OsSe2 [Pa-3], -1.2% biaxial strain in the (001) plane | MACE-MPA-0 (machine-learned potential) | strain energy 7.206 meV per atom | half-trace of the in-plane stress tensor (compression negative) -5.502 GPa
ZrO2 [P42/nmc], +1.5% biaxial strain in the (001) plane | rigid-ion Morse (force field) (remark: doubtful) | strain energy 11.20 meV per atom | half-trace of the in-plane stress tensor (compression negative) 10.57 GPa
Bi2Sb2Se3Te3 [R3m], +2% uniaxial strain along [1-100] | PBE+D3(BJ) | strain energy 2.111 meV per atom | uniaxial stress (tension positive) 1.142 GPa
CdBrI, sheet, biaxial strain ε_∥ = +1.6% | WC | strain energy 2.881 meV per atom | avg. in-plane σ_2D (tension > 0) 0.574 N/m
tetragonal PbNaKN2 [P-4m2, no. 115], -0.75% [110] uniaxial strain | CHGNet 0.3.0 (machine-learned potential) | strain energy 0.393 meV per atom | uniaxial stress (tension positive) -0.768 GPa
monoclinic AlIn3Cu4O8 [P2/m, no. 10], +0.5% [001] uniaxial strain | GGA-PBEsol | strain energy 0.214 meV per atom | uniaxial stress (tension positive) 1.194 GPa
monoclinic ordered SnS1.75Se0.25 [Cm, no. 8], (100) plane strained biaxially by +1.5% | SevenNet-l3i5+D3(BJ) (machine-learned potential) | strain energy 4.216 meV per atom | half-trace of the in-plane stress tensor (compression negative) 1.884 GPa
trigonal Zn2MgS2Se [P3m1, no. 156], (0001) in-plane biaxial strain of +3%, no out-of-plane cell relaxation | GGA-PBE | strain energy 16.23 meV per atom | half-trace of the in-plane stress tensor (compression negative) 3.786 GPa
4H-Ge, (0001) plane strained biaxially by +1.2% | GFN1-xTB (tight binding) | strain energy 3.001 meV per atom | half-trace of the in-plane stress tensor (compression negative) 1.573 GPa
ScCu2InO4 [C2/m], -0.75% uniaxial strain along [001] | GGA-PBEsol | strain energy 0.376 meV per atom | uniaxial stress (tension positive) -1.008 GPa
Fe3Co2 [C2/m], +1% biaxial strain in the (010) plane | EAM (force field) | strain energy 1.039 meV per atom | half-trace of the in-plane stress tensor (compression negative) 1.500 GPa
orthorhombic ordered W0.75Mo0.25Se2 [Pmm2, no. 25], (010) plane strained biaxially by -1.5% | rev-vdW-DF2 | strain energy 6.796 meV per atom | half-trace of the in-plane stress tensor (compression negative) -3.519 GPa
monoclinic NiPd2PtSi4 [Pm, no. 6], (010) plane strained biaxially by -1% | SevenNet-0 (machine-learned potential) | strain energy 0.620 meV per atom | half-trace of the in-plane stress tensor (compression negative) -0.692 GPa
pyrite-type CdSe2 [Pa-3, no. 205], (001) plane strained biaxially by +1% | PET-OMat-S (machine-learned potential) | strain energy 0.901 meV per atom | half-trace of the in-plane stress tensor (compression negative) 0.542 GPa
rock-salt TiC, (111) plane strained biaxially by +1% | GFN1-xTB (tight binding) | strain energy 3.017 meV per atom | half-trace of the in-plane stress tensor (compression negative) 4.798 GPa
trigonal ordered HgSe0.5Te0.5 [P3m1, no. 156], -2.4% [11-20] uniaxial strain | Stillinger-Weber (force field) | strain energy 2.418 meV per atom | uniaxial stress (tension positive) -1.000 GPa